DFT results

At the RPBE//r²SCAN+rVV10 level, the etch step (*O)3Ti(OH) + HF(g) + H2O(g) → (*O)3TiF + H2O(g) + H2O(g) (HF replacing OH, with H2O as the proton's relay; Ti in place of the reacting Si atom) on (101) surface of α-cristobalite SiO₂ with a single-silanol density of 4.9 nm⁻² (1.63 nm² supercell) (remark: not checked against measurements) shows a net energy change from isolated reactants to isolated products of -0.58 eV, a reaction energy from separated reactants to adsorbed products of -1.23 eV and an energy cost of releasing both volatile products from the surface into the gas phase of 0.65 eV.
At the r²SCAN+rVV10 level, a Si atom (in Cl4Si2; bonded to 2 Cl and Si, and to O of the surface; one of 2 alike) of reacted Si2Cl6 (split into Cl4Si2 (on O) and 2 × Cl (on Mo)) on (110) surface of molybdenum with a 2×1 superstructure of oxygen in threefold hollows at half-monolayer coverage (0.89 nm⁻² coverage) (remark: other products may be lower) shows a Si-Cl bond length (min) of 2.03 angstrom, a Si-Cl bond length (max) of 2.04 angstrom, a r(Si-Si) of 2.34 angstrom, a r(Si_ads–O_surf) of 1.65 angstrom and a height above the topmost non-hydrogen atom of the adsorbate-free surface of 1.9 angstrom.
According to r²SCAN, Ba on Ga's site in zinc-blende GaAs [F-43m] (charge -1, Ba relaxed off the site) (remark: rough, as an atom is too loosely held to be harmonic) has a Ba–As stretching force constant for the 3 nearest As atoms among the neighbors of Ba and of its initial site of 4.9 eV/Å² and a Ba–As bond-stretching force constant (4th closest As atom among the neighbours of Ba and of its original site) of 5.0 eV/Å².
According to ωB97M-V//ωB97X-D3(BJ), the gas-phase dissociation CHCl=CHCl → CHCl + CHCl (parent molecule: (Z)-1,2-dichloroethylene) (remark: not checked against measurements; a ground state's spin is unsure) has a BDE at 0 K of 6.49 eV.
According to RPBE at r²SCAN's lattice, a nearest-neighbor B(Si)–Si(N) pair in beta-silicon nitride (charge +2, C1 symmetry, local vibrational mode: the 2nd highest of 2, in a phonon gap) (remark: its lab check passed, but had no case like this; may lie within the host's longitudinal optical band) has a harmonic vibrational frequency of 771 cm⁻¹.
According to rev-vdW-DF2//r²SCAN+rVV10, the reaction O-H* + RuCpEt(CO)2 → O-Ru(C5H5)(CO)2* + C2H6 (RuCpEt(CO)2 = dicarbonyl(cyclopentadienyl)(ethyl)ruthenium) on amorphous TiO₂ with 4.1 OH/nm² (1.46 nm² surface unit cell) (remark: not checked against measurements; one patch of a glass that a learned potential made) has a reaction energy from the separated reactants to the adsorbed products of -1.27 eV, an E(separated products) − E(separated reactants) of -1.00 eV and a desorption energy of the gaseous by-product of 0.26 eV.
At the ωB97X-D3(BJ) level, the gas-phase reaction HfI4 + B(OH)(OSiH3)2 → Hf(OB(OSiH3)2)I3 + HI (second reactant: a molecular model of boron's hydroxyl; surface modeled: silica) shows a length of the newly formed H–I bond in the second product of 1.61 angstrom and a Mayer bond order of the second product's new hydrogen–iodine bond of 0.99.
According to PBEsol on rescaled r²SCAN geometries, H trapped at a vacancy of Al in V2AlC [P63/mmc] (H next to 3 V) (remark: not checked against measurements) has a binding energy E_b between the vacancy and the H interstitial (zero-point vibrations omitted, positive if binding is favourable) of 1.02 eV and a zero-point-corrected vacancy binding energy E_bind of interstitial H (ZPE from r2SCAN, positive when binding is favorable) of 0.99 eV.
At the r²SCAN+rVV10 level, 2-dimethylaminoethanol adsorbed on hydroxylated α-Al2O3(0001), with 15.3 bridging OH per nm² (intact molecule, surface coverage 0.73 nm^-2) shows a shortest hydrogen-to-acceptor distance, O-H···O, with the H from the adsorbate of 1.61 angstrom and a largest-magnitude change in O-H bond length on adsorption (signed) of 0.029 angstrom.
According to RPBE//rev-vdW-DF2, splitting of adsorbed cyclo[CH(SiH₂)CHCHCHCH] into adsorbed Cp and adsorbed SiH₂ on the Si-terminated (111) facet of CoSi₂ (remark: not checked against measurements) has a reaction energy relative to isolated adsorbed species, without coadsorbate interactions of -0.17 eV.
According to harmonic transition-state theory on RPBE//rev-vdW-DF2, the reaction Ru(CH2CHCHCH2)(PhEt)* → Ru(CH2CHCHCH2)* + PhEt* on Ru(0001) (PhEt: ethylbenzene) has a log10(k_1/s⁻¹), forward step, T = 200 °C of 12.2, a log10(k_1/s⁻¹), forward step, T = 300 °C of 12.4, a log10(k_1/s⁻¹), forward step, T = 400 °C of 12.5, a log10 of the reverse rate constant in s⁻¹ at 300 °C, per site at unit coverages of 2.2 and a base-10 logarithm of the reactive sticking coefficient at 300 °C of -2.1.
At the TASK level, LuOs₂ [P6₃/mmc] (remark: not checked against measurements) shows a G/A (ballistic) across (0001) of 0.927 ×10¹⁵ S/m², a G/A (ballistic) across (101̄0) of 0.496 ×10¹⁵ S/m², a G/A (ballistic) across (112̄0) of 0.506 ×10¹⁵ S/m², a G/A (ballistic) across (101̄1) of 0.668 ×10¹⁵ S/m² and a ⟨G/A⟩ in the ballistic limit, averaged over all plane normals of 0.697 ×10¹⁵ S/m².
At the B2GP-PLYP-D3(BJ)//ωB97X-D3(BJ) level, gaseous CrMe2 (name: dimethylchromium) (remark: not checked against measurements) shows a VIE of 7.98 eV, an adiabatic ionization energy (rearranged cation) of 6.14 eV, an E(neutral) − E(anion) with both at the neutral equilibrium geometry of 0.23 eV, an adiabatic electron affinity E_ea of 0.95 eV and a VDE (anion) of 1.44 eV.
According to transition-state theory on r²SCAN+rVV10, the reaction Cl* + B2H6 → H* + B2H5Cl on Si(100)-(2×1) with Cl-Si-Si-Cl surface dimers (one Cl per dimer atom) (in-plane cell area 1.18 nm², pressure of the gas 10 Pa) (remark: this method missed its lab check on sticking probabilities) has a log10 of the site-normalized net reaction rate in s⁻¹ at 150 °C, with competing channels neglected of -18.8, a log10 of the site-normalized net reaction rate in s⁻¹ at 250 °C, with competing channels neglected of -15.0, a log10 of the site-normalized net reaction rate in s⁻¹ at 350 °C, with competing channels neglected of -12.3 and a log10 of the site-normalized net reaction rate in s⁻¹ at 450 °C, with competing channels neglected of -10.4.
According to LAK, KCu₄Se₃ [P4/mmm] (r2SCAN-relaxed structure) has an average Fermi velocity of 3.30 ×10⁵ m/s.
At the r²SCAN level, the Pb(Zn) defect in zinc oxide (charge +2, atom: O with 3 Zn at 2.04 to 2.07 Å and 1 Pb at 2.09 Å, 2.1 Å from the defect) shows a net Bader charge on O in the ground state of -1.16 e.
At the binary-encounter-Bethe (BEB) theory on Hartree-Fock orbitals with an ωB97M-V threshold level, gaseous SeCl(SMe) (name: chloro(methanethiolato)selenium) (remark: not checked against measurements) shows a 10 eV total electron ionisation (EI) cross-section of 0.212 Å², a 12 eV total electron ionisation (EI) cross-section of 0.937 Å², a 15 eV total electron ionisation (EI) cross-section of 2.59 Å², a 20 eV total electron ionisation (EI) cross-section of 5.81 Å², a 30 eV total electron ionisation (EI) cross-section of 10.0 Å² and a 50 eV total electron ionisation (EI) cross-section of 13.1 Å².
According to PBEsol on r²SCAN+rVV10 geometries, Al on the Zr sublattice paired with a missing O atom at the 180° ferroelectric domain wall on (010) in polar orthorhombic (Pca2₁) ZrO₂ (no sign change of the tetragonal X_2⁻ mode, polar layers in register, net charge +1, defect at fractional positions (0, 0, 0) and (-0.25, -0.25, 0.25) of the nonpolar parent, O site with CN = 3, wall area 54 Å² per defect, wall migration by the shift-inside path (O stays in its cation tetrahedron)) (remark: not checked against measurements) has an energy barrier for moving the defect-free domain wall over the same wall area of 0.098 eV.
According to HSE06 + transition-state theory with r²SCAN prefactors, oxygen vacancy in amorphous In–Ga–Zn–O (In:Ga:Zn = 2:1:1) (171-atom model no. 6) (remark: a learned potential made the glass; not checked against measurements) has a defect diffusivity at 100 °C in charge state +2, as log10(D in cm²/s) of -17.4, a defect diffusivity at 200 °C in charge state +2, as log10(D in cm²/s) of -14.3, a defect diffusivity at 300 °C in charge state +2, as log10(D in cm²/s) of -12.2 and a defect diffusivity at 400 °C in charge state +2, as log10(D in cm²/s) of -10.8.
According to r²SCAN + Boltzmann transport with a constant relaxation time, Y2Rh3Sn5 [Cmc21] (r2SCAN structure, axes a < c < b) (remark: this method missed its lab check on Hall coefficients for a constant mean free path; so anisotropic that a polycrystal's value can lie far from the mean) has an ordinary R_H (B ∥ a, B → 0, 295 K) of 8.15 ×10⁻¹⁰ m³/C, an ordinary Hall coefficient R_0 at 295 K in a weak field parallel to b (negative for electron-like carriers) of 3.34 ×10⁻¹⁰ m³/C, an initial slope dρ_H/dB of the ordinary Hall resistivity at 295 K for B ∥ c (negative if electron-like) of 6.72 ×10⁻¹⁰ m³/C and a low-field ordinary Hall constant at 295 K, averaged over field directions (positive if hole-like) of 6.07 ×10⁻¹⁰ m³/C.
At the PBEsol ΔSCF on r²SCAN+rVV10 geometries level, a surface Mg atom (bonded to 3 F and 2 O, and to O of the adsorbate; 0.6 Å below the adsorbate-free surface's top heavy atom; one of 3 alike) beside adsorbed atomic O on fluorinated MgO(111), with 13.1 bridging F per nm² (1.09 nm⁻² coverage) (remark: its lab check passed, but had no case like this; its calibration, in a metal, may not carry over; a bond of the surface opens) shows a Mg 2p3/2 binding energy (referenced to the vacuum level of the adsorbate-free surface, calibrated to one measured line) of 56.67 eV.
According to ωB97M-V//ωB97X-D3(BJ), the gas-phase ion-pair formation e⁻ + PtBr(CO) → Pt(CO)⁺ + Br⁻ + e⁻ (remark: not checked against measurements) has an E_th (thermochemical, 0 K) of 8.39 eV.
According to r²SCAN+rVV10//rev-vdW-DF2, the loss of fluorine from Al(N(CH₃)₂)3F* to form Al(N(CH₃)₂)3* and F* on aluminum-terminated Al₃Ta(110) (remark: the same calculation in rev-vdW-DF2 missed its lab check) has an activation energy from the adsorbed reactant of 0.57 eV.
At the RPBE on r²SCAN+rVV10 geometries level, a slab of Pca2_1 Hf₀.₅Zr₀.₅O₂(111) in contact on both sides with the N face of short-circuited VN(111) electrodes (cation-ordered monodomain film of 6 cation layers, rocksalt VN electrodes strained to the film lattice, sharp interfaces, P relative to cubic fluorite) (remark: the same calculation in r2SCAN+rVV10 missed its lab check; the electrode is strained by up to 6.9%; an electrode reconstructed; includes any change in the interface's bonding) shows an electron barrier change ΔΦ_n upon polarization switching (away from the electrode minus toward it) of 0.12 eV.